Calculated properties

| crystal | case | theory | remark | reaction enthalpy at 298 K [eV] |
|---|---|---|---|---|
| reaction Ir(C2H4)2Cp(g) + 2 H2(g) → Ir(s) + 5/6 CpH(g) + 11/6 C2H4(g) + 7/6 CH4(g) | - | ωB97M-V with measured sublimation enthalpies | this method missed its lab check | -1.22 |
| the reaction Ru(EtCp)2(g) + 31/2 O2(g) → Ru(s) + 14 CO2(g) + 6 H2(g) + 3 H2O(g) | - | CCSD(T) with measured sublimation enthalpies | - | -65.18 |
| reaction Co(iPr-amd)2(g) + CH3CH(CH3)OH(g) → Co(s) + 2 HiPr-amd(g) + CH3C(CH3)O(g) | HiPr-amd: N,N'-diisopropylacetamidine, iPr-amd: N,N'-diisopropylacetamidinate | ωB97M(2) with measured sublimation enthalpies | the same calculation in ωB97M-V missed its lab check | -0.34 |
| reaction 1/3 [CuI]3(g) + 1/4 SiH4(g) → Cu(s) + 1/4 SiI4(g) + 1/2 H2(g) | - | ωB97M-V with measured sublimation enthalpies | this method missed its lab check | -0.33 |
| reaction Mo(PhMe)2(g) + 3 H2(g) → Mo(s) + PhMe(g) + 7/2 C2H4(g) | - | ωB97M-V with measured sublimation enthalpies | this method missed its lab check | -0.69 |
| net deposition reaction of TiSi2(s) from Ti(N(CH3)2)4(g) and 6 SiH2Cl2(g), releasing 4 SiHCl3(g), 4 CH3NCH2(g) and 6 H2(g) | - | ωB97M(2) with measured sublimation enthalpies and rev-vdW-DF2's formation energy of the solid | the same calculation in ωB97M-V missed its lab check | 3.56 |